Calculated properties

| crystal | symmetry | system | theory | remark | substitution energy [eV] |
|---|---|---|---|---|---|
| Pd₄V₃ | Cmmm | Pt_Pd defect (15-fold site), 1/16 substitution | SevenNet-0 (machine-learned potential) | - | -0.53 |
| Ba₃Ga₂Si₂ | C2/m | In_Si defect, 1/10 substitution | r2SCAN | - | 0.19 |
| monoclinic HfO2 | P21/c | Ce substituting for Hf, 1 in 8 | HSE06 | doubtful: two programs disagree under PBEsol | 0.57 |
| 2H beta-GaSe | - | Be_Ga defect, 1/16 substitution | MACE-MPA-0+D3(BJ) (machine-learned potential) | - | 0.55 |
| Co₂S₆Ta₉ | P-62m | Ni_Co defect, 1/4 substitution | OFR2 | doubtful: it includes the strain energy of another functional's geometry | -0.02 |
| Bi2Al4O9 | Pbam | In substituting for Al (6-fold site), 1 in 8 | HSE06 | - | 4.62 |
| Zr3CrAl2C2 | P3m1 | Mn substituting for Cr, 1 in 4 | PBEsol | - | -0.05 |
| CHfSZr | P-6m2 | P_S defect (next to 6 Hf), 1/8 substitution | PBEsol | - | 0.87 |
| NiAs-type AlP | P63/mmc | C substituting for P, 1 in 18 | HSE06 | doubtful: it includes the strain energy of another functional's geometry | 2.44 |
| AlCTi₃ | R-3m | Br_C defect, 1/7 substitution | r2SCAN+SOC | doubtful: it includes the strain energy of another functional's geometry | 5.12 |
| Br₆InKSr₂ | R3 | I_Br defect (site 1 of 2), 1/18 substitution | r2SCAN | - | 0.59 |
| stannite-type Cu₂GeSe₄Zn | - | Ga_Cu defect, 1/8 substitution | rMS-RPBEl | doubtful: it includes the strain energy of another functional's geometry | 0.51 |
| AlMg₅Pd | P4/mmm | Cu_Mg defect (14-fold site), 1/20 substitution | BEEF-vdW | doubtful: it includes the strain energy of another functional's geometry | 0.21 |
| I₃Rb | Pnma | Ca_Rb defect, 1/8 substitution | HSE06 | doubtful: it includes the strain energy of another functional's geometry | -0.40 |
| Al₅As₃BN₃ | P3m1 | C_N defect (site 1 of 3), 1/12 substitution | LDA | doubtful: it includes the strain energy of another functional's geometry | 1.68 |
| L12 Ni3Fe | Pm-3m | Pd substituting for Fe, 1 in 8 | MACE-MPA-0 (machine-learned potential) | - | 0.62 |
| Ba2WO5 | Pnma | Sn substituting for W, 1 in 4 | BEEF-vdW | doubtful: it includes the strain energy of another functional's geometry | 6.72 |
| Cu₃Sn | P6₃/mmc | Sb_Cu defect, 1/18 substitution | MACE-MPA-0 (machine-learned potential) | - | 1.25 |
| AlB2 | P6/mmm | Co substituting for Al, 1 in 18 | HSE06 | doubtful: it includes the strain energy of another functional's geometry | -0.43 |
| GeNi₅Si | P4/mmm | Sn_Ge defect, 1/4 substitution | PBEsol | - | 0.48 |
| Ga₄In₂S₃Te₃ | - | I_Te defect (next to 3 Ga) in a sheet, 1/9 substitution | PET-MAD-S 1.6 (machine-learned potential) | - | 0.50 |
| ordered InP₀.₅As₀.₅ | P4/mmm | Ge_As defect, 1/8 substitution | HSE06 | - | 0.93 |
| ordered Sc₀.₂₅In₀.₅Al₀.₂₅N | P2/m | As_N defect (next to 2 Al, 3 In and 1 Sc), 1/16 substitution | PBEsol | - | 3.14 |
| alpha-RbN3 | I4/mcm | K substituting for Rb, 1 in 8 | vdW-DF2 | - | -0.01 |
| C₄MoTiZr₂ | P-1 | Ge_C defect (next to 2 Mo, 1 Ti and 3 Zr), 1/16 substitution | vdW-DF3-opt2 | doubtful: it includes the strain energy of another functional's geometry | 2.40 |
| Al₂CN₂Ti₅ | R-3m | Zr_Ti defect (next to 6 N), 1/20 substitution | vdW-DF2 | doubtful: it includes the strain energy of another functional's geometry | 0.38 |
| As₂Ga₃N | C222₁ | Pb_Ga defect (next to 2 N), 1/12 substitution | r2SCAN+rVV10+SOC | - | 2.19 |
| MoNbSe₃Te | P-3m1 | Bi_Se defect (site 3 of 3), 1/18 substitution | optB88-vdW | doubtful: it includes the strain energy of another functional's geometry | 1.95 |
| Ge₂O₁₂Y₅ | C2/m | Se_O defect (site 3 of 4), 1/24 substitution | PBEsol | - | 2.39 |
| Sb₄Te₃ | R-3m | Ir_Sb defect (3-fold site), 1/16 substitution | OFR2 | doubtful: it includes the strain energy of another functional's geometry | 0.67 |
| Bi4Si3O12 | I-43d | Zn substituting for Bi, 1 in 8 | HSE06 | doubtful: it includes the strain energy of another functional's geometry | 2.59 |
| Hf5Te4 | I4/m | W substituting for Hf (13-fold site), 1 in 15 | PBEsol | - | 1.97 |